{"compound": "Al2O3", "space_group": "R-3", "method": "GW (G0W0@HSE06)", "calculated bandgap [eV]": 9.45, "measured": "Al2O3 (phase not stated): band gap = 8.9 eV"}
{"compound": "Pt2Mo-type Ni2Mo", "system": "-1.5% biaxial strain in the (001) plane", "method": "HSE06", "electronic DOS in a window of about ±0.2 eV centered on the Fermi energy [states/eV per atom]": 0.441, "mean magnitude of the group velocity on the Fermi surface [10⁵ m/s]": 5.911, "elastic strain energy [meV atom⁻¹]": 8.297, "avg. in-plane stress (+ = tension) [GPa]": -7.806}
{"compound": "orthorhombic NiCo3Rh2Ti2", "space_group": "Fmmm, no. 69", "method": "MACE-MPA-0 (machine-learned potential)", "bulk modulus K [GPa]": 191}
{"compound": "ZrNbRe2", "space_group": "P4/mmm", "system": "+3.38% shear strain between [100] and [001]", "method": "HSEsol", "calculated bandgap [eV]": 0.00}